ordered ZnS0.5Se0.5 [P3m1], neutral Se monovacancy (site 2 of 3), 36-atom simulation cell; HSE06@PBE; calculated widest DOS gap near the Fermi level E_F 2.243 eV; calculated ε(lowest unoccupied) − ε(highest occupied) 2.243 eV
ordered SnS1.75Se0.25 [Pm], neutral S monovacancy (site 4 of 7), 24-atom simulation cell; PBE+D3(BJ); calculated widest DOS gap near the Fermi level E_F 0.428 eV; calculated ε(lowest unoccupied) − ε(highest occupied) 0.428 eV